Calculated properties

formula & symmetry & system & functional & remark & result & lab value \\
\hline
lead selenide & - & slab cut parallel to the (001) plane, about 9 Å thick, with Ba for the outermost Pb & revPBE & - & computed electronic band gap 1.36 eV & - \\
ZnMn2S4 & Fd-3m, No. 227 & - & DFT (PBE) & - & magnetic moment per atom 0.57 μB per atom & - \\
(110) tetragonal chromium monoboride surface & - & 4.1 Å film & DFT (PBEsol) & doubtful & N(E) within ~0.2 eV of EF 0.700 states/eV per atom & - \\
WMoS4 & P-6m2, No. 187 & chlorine substituting for sulfur (next to 3 W), 1 in 16 & DFT (PBE) & doubtful & total magnetization of the cell 0.169 Bohr magnetons; highest spin magnetic moment among all atomic sites 0.029 Bohr magnetons & - \\
Ga2ScN3 & Cm, No. 8 & - & DFT (PBE) & - & average distance d_avg from Sc to the 4 nearest atoms 2.073 Å & - \\
rhombohedral BiFeO3 & R3c & Ni substituting for Fe, 1 in 6 & DFT (PBEsol) & - & total magnetization of the cell 1.998 Bohr magnetons; highest spin magnetic moment among all atomic sites 3.593 Bohr magnetons & - \\
(111) Al2Ti surface & Fm-3m, No. 225 & 10.7 Å film & vdW-DF-cx & doubtful: it includes the strain energy of another functional's geometry & E_surf 0.97 J m⁻² & - \\
(001) MnP-type platinum silicide surface & - & 11.8 Å film & r2SCAN meta-GGA & - & work function Φ 4.82 eV & PtSi (Pnma): work function 4.97 eV \\
InGa3O6 & Cm, No. 8 & nitrogen substituting for oxygen (site 6 of 6), 1 in 18 & DFT (PBE) & - & total magnetization of the cell 1 Bohr magnetons; highest spin magnetic moment among all atomic sites 0.625 Bohr magnetons & - \\
Ga4P3N & P-43m, No. 215 & neutral nitrogen self-interstitial, 32-atom cell, from the pure elements & PET-OMAD-S (machine-learned potential) & - & energy of formation 1.51 eV & - \\
IrCu5Al4 & C2/m, No. 12 & - & DFT (PBE) & doubtful: it includes the strain energy of another functional's geometry & formation energy per atom -0.22 eV per atom & - \\
AlF3 & Cmcm & Cd substituting for Al (site 1 of 2), 1 in 6 & SevenNet-l3i5 (machine-learned potential) & - & energy of substitution 7.95 eV & - \\
In2CO & R3m, No. 160 & - & DFT (PBE) & doubtful & average band velocity magnitude at EF 3.618 10⁵ m/s & - \\
rock-salt GeC & Fm-3m & - & DFT (PBEsol) & - & N(E) within ~0.2 eV of EF 0.415 states/eV per atom; average band velocity magnitude at EF 6.953 10⁵ m/s & - \\
TaNb2N3 & Amm2 & - & r2SCAN meta-GGA & - & computed electronic band gap 0.00 eV & - \\
(11-20) Al2NP surface & R3m, No. 160 & 8.6 Å film & DFT (PBEsol) & - & ionisation energy 4.99 eV & - \\